First-principles data

SnGeO3 (Cmcm) by r²SCAN → mean atomic volume 13.0 A^3/atom
orthorhombic GaSF (Amm2) by HSE06+D3 (remark: doubtful: two programs disagree under rev-vdW-DF2) → mean atomic volume 20.5 A^3/atom
monoclinic SnCdSTe (P2/m) by PET-OMAD-S (machine-learned potential) → mean atomic volume 25.0 A^3/atom
monoclinic MgCa₄SrS₆ (C2/m) by r²SCAN → mean atomic volume 23.0 A^3/atom